{"compound": "HfPd5Cu2", "space_group": "I4/mmm", "method": "r2SCAN+SOC", "remark": "doubtful: it includes the strain energy of another functional's geometry", "formation energy [eV/atom]": -0.52}